Computed values

Mg2AuAl (P63/mmc), (10-11) surface, ending in Mg over MgAl | r2SCAN meta-GGA | work function: 3.5 eV
bilayer ruthenate Ru2Ca3O7, (110) slab, outermost layer O (out of CaO), subsurface Ca (out of CaO) and O | r2SCAN meta-GGA | work function: 3.9 eV
Ba2Cu2ThS5 (barium copper thorium sulfide) (C2/m, no. 12), (001) slab, outermost layer S, subsurface Th, from the bulk band edges | r2SCAN meta-GGA | ionization potential (IP): 4.4 eV
orthorhombic CoTe2 (Pnnm, no. 58), (010) slab, outermost layer Te, subsurface Co | r2SCAN meta-GGA | displacement of surface tellurium atoms away from the middle of the slab: 0.05 Å
Sb4Se3S3 (Pmc21), Se on Sb's site, site 2b at 0.5 0.21 0.62, in the growth that favours it most | r2SCAN+rVV10 with HSE06 band edges | formation energy at the VBM for charge state +1: 0.12 eV | formation energy at the VBM for charge state 0: 1.03 eV | formation energy at the VBM for charge state -1: 1.68 eV
WMo3S8 (tungsten molybdenum sulfide) (P-6m2, no. 187), S-site vacancy, site 2h at 1/3 2/3 0.44 | r2SCAN+rVV10 with HSE06 band edges | zero-phonon line energy E_ZPL for capture of a hole by the defect with charge -1: 0.94 eV | Franck–Condon shift for hole capture at charge -1: 0.06 eV | peak photon energy emitted if hole capture by the -1 charge state is radiative: 0.89 eV | full width at half maximum of the emission band at room temperature for hole capture at charge -1: 0.13 eV
Ca2TiNbO6 (calcium titanium niobium oxide) (P21/m, no. 11) | r2SCAN meta-GGA | total magnetic moment per atom: 0.0 μB per atom
Ti4Ni2O (Fd-3m), (111) surface, ending in 3 Ni over 3 Ti | r2SCAN meta-GGA | work function: 4.3 eV
BaYCuS3 (barium yttrium copper sulfide) (Cmcm, no. 63), (011) slab, outermost layer Cu, subsurface S | r2SCAN meta-GGA | filled surface-state position with respect to the VB maximum: 0.61 eV | isotropic part of the surface stress tensor (positive for tension): 1.0 N/m
Be2Te7Cl6 (Pnnm), interstitial H | r2SCAN+rVV10 with HSE06 band edges | zero-phonon line energy E_ZPL for capture of a hole by the defect with charge 0: 0.98 eV | Franck–Condon shift for hole capture at charge 0: 0.55 eV | average phonon energy for hole capture in charge state 0: 13 meV | S (Huang–Rhys, lower bound) for h⁺ capture at q = 0: 41.2 | classical barrier for nonradiative hole capture in charge state 0: 0.08 eV | peak photon energy emitted if hole capture by the 0 charge state is radiative: 0.43 eV
LiSrP (lithium strontium phosphide) (P63/mmc, no. 194), (10-10) slab, outermost layer Li (out of LiP), subsurface P (out of LiP) and 2 Sr | r2SCAN meta-GGA | E_surf: 0.7 J m⁻²
Bi4Ge3O12 (I-43d, no. 220), (110) slab, outermost layer O, subsurface a half layer of Bi, O and Ge | r2SCAN meta-GGA | displacement of surface oxygen atoms away from the middle of the slab: -0.30 Å